First-principles data

| Formula | System | Theory | Remark | Quadrupole coupling C_Q of ¹⁷O [MHz] |
|---|---|---|---|---|
| low-density a-InGaZnO4 model with ρ = 5.53 g·cm⁻³ | O atom (bonded to 3 In; 3.19 Å from the defect) at an O vacancy holding two H (charge 0; as two H on metals; the missing O was bonded to 2 In and 2 Zn; nearest metals In at 2.0 Å, Zn at 2.2 Å, In at 2.3 Å, Zn at 2.5 Å and Zn at 3.5 Å) | HSE06 on r²SCAN geometries | such values missed their lab check; a learned potential made the glass | 3.91 |